tetragonal Cs2TeI4 (space group No. 139)
functional: HISS
calculated bandgap: 2.80 eV